- amorphous In-Ga-Zn oxide (In:Ga:Zn = 10:1:1), In atom (bonded to 6 O; 2.51 Å from the defect) at interstitial H (charge +1; as a hydroxyl; nearest metals Zn at 2.2 Å, In at 2.5 Å, In at 2.6 Å, In at 2.7 Å and In at 2.9 Å): r²SCAN (remark: not checked against measurements; a learned potential made the glass; without the cell's charged background, about 0.2 eV higher per unit of positive charge; with the core hole its sign may differ) initial-state In 1s core-level binding energy shift relative to the In average in the defect-free film -0.16 eV, In 1s BE shift (initial state only, same atom, defective minus pristine) 0.13 eV
- amorphous In-Ga-Zn oxide (In:Ga:Zn = 1:1:4), In atom (bonded to 5 O; 2.57 Å from the defect) at interstitial H (charge +1; as a hydroxyl; nearest metals Zn at 2.5 Å, In at 2.6 Å, Ga at 2.7 Å, In at 2.8 Å and Zn at 2.9 Å): r²SCAN (remark: not checked against measurements; a learned potential made the glass; without the cell's charged background, about 0.2 eV higher per unit of positive charge; with the core hole its sign may differ) initial-state In 1s core-level binding energy shift relative to the In average in the defect-free film -0.03 eV, In 1s BE shift (initial state only, same atom, defective minus pristine) -0.11 eV
- a-InGaZnO (In:Ga:Zn = 5:1:3), In atom (bonded to 6 O; 3.81 Å from the defect) at interstitial H (charge -1; as H on metal; nearest metals In at 2.0 Å, In at 2.0 Å, Zn at 2.4 Å, Zn at 2.8 Å and In at 3.6 Å): r²SCAN (remark: not checked against measurements; a learned potential made the glass; usually not the lowest form at this charge; without the cell's charged background, about 0.2 eV higher per unit of positive charge; with the core hole its sign may differ) initial-state In 1s core-level binding energy shift relative to the In average in the defect-free film -0.13 eV, In 1s BE shift (initial state only, same atom, defective minus pristine) 0.09 eV
- a-InGaZnO (In:Ga:Zn = 4:2:3), In atom (bonded to 6 O; 3.25 Å from the defect) at interstitial H (charge -1; as H on metal; nearest metals Zn at 1.6 Å, In at 1.9 Å, In at 2.4 Å, In at 3.1 Å and In at 3.2 Å): r²SCAN (remark: not checked against measurements; a learned potential made the glass; usually not the lowest form at this charge; includes a lasting rearrangement of the glass; without the cell's charged background, about 0.2 eV higher per unit of positive charge; with the core hole its sign may differ) initial-state In 1s core-level binding energy shift relative to the In average in the defect-free film -0.61 eV, In 1s BE shift (initial state only, same atom, defective minus pristine) -0.06 eV